Task: estimate the r2SCAN+rVV10 result for a freestanding rutile-type GeO₂ (P42/mnm) nanosheet with (100) faces and a thickness of 6 cation layers (2×2 slab model with a 51 Å² cross section, 3 H₂O added to each of its two faces) (remark: not checked against measurements).
Answer: mean cation–anion bond length in cation layer 1 (numbered from the surface, average of the two faces) 1.890 Å, mean cation–anion bond length in cation layer 2 (numbered from the surface, average of the two faces) 1.887 Å and mean cation–anion bond length in cation layer 3 (numbered from the surface, average of the two faces) 1.888 Å

Q: What does r2SCAN+rVV10 give for a freestanding HfO₂ membrane with (1̄01) faces and 8 cation layers, derived from the monoclinic P21/c polymorph (3 H₂O adsorbed on each surface per 35 Å² cell) (remark: not checked against measurements)?
A: The mean cation–anion bond length in cation layer 1 (numbered from the surface, average of the two faces) is 2.123 Å, the mean cation–anion bond length in cation layer 2 (numbered from the surface, average of the two faces) is 2.118 Å, the mean cation–anion bond length in cation layer 3 (numbered from the surface, average of the two faces) is 2.122 Å and the mean cation–anion bond length in cation layer 4 (numbered from the surface, average of the two faces) is 2.123 Å.